Q: What does DFT (PBEsol) give for the (010) surface of Ge3SSeTe in Cm (4.0 Å film)?
A: The mean nearest-neighbour (NN) spacing is 2.531 Å, the z_max − z_min of the slab's atomic positions is 2.304 Å and the smallest interatomic separation is 2.425 Å.

Task: estimate the r2SCAN meta-GGA result for the (001) surface of CdCl2 in Pnnm (9.7 Å film).
Answer: mean nearest-neighbour (NN) spacing 2.552 Å, z_max − z_min of the slab's atomic positions 8.126 Å and smallest interatomic separation 2.482 Å

Task: estimate the DFT (PBE) result for InGaNAs (11-20) in R3m, #160 (slab thickness = 7.6 Å).
Answer: mean nearest-neighbour (NN) spacing 2.105 Å, z_max − z_min of the slab's atomic positions 6.801 Å and smallest interatomic separation 1.872 Å

Q: What does DFT (PBE) give for the (11-20) surface of Li2ZnSi3 in P3m1 (8.1 Å film)?
A: The mean nearest-neighbour (NN) spacing is 2.485 Å, the z_max − z_min of the slab's atomic positions is 6.525 Å and the smallest interatomic separation is 2.335 Å.

Q: What does DFT (PBE) give for KSbO3 (11-20) in R-3, #148 (slab thickness = 8.2 Å)?
A: The mean nearest-neighbour (NN) spacing is 2.108 Å, the z_max − z_min of the slab's atomic positions is 8.136 Å and the smallest interatomic separation is 1.868 Å.

Q: What does DFT (PBE) give for Ta2O5 (010) in Cmmm, #65 (slab thickness = 19.7 Å)?
A: The mean nearest-neighbour (NN) spacing is 1.947 Å, the z_max − z_min of the slab's atomic positions is 17.68 Å and the smallest interatomic separation is 1.894 Å.

Q: What does DFT (PBE) give for GeSi2C2Sn (11-20) in P3m1, #156 (slab thickness = 5.3 Å)?
A: The mean nearest-neighbour (NN) spacing is 1.984 Å, the z_max − z_min of the slab's atomic positions is 4.901 Å and the smallest interatomic separation is 1.665 Å.

Task: estimate the DFT (PBEsol) result for alpha-quartz SiO2 (0001) (slab thickness = 7.3 Å).
Answer: mean nearest-neighbour (NN) spacing 1.589 Å, z_max − z_min of the slab's atomic positions 6.443 Å and smallest interatomic separation 1.524 Å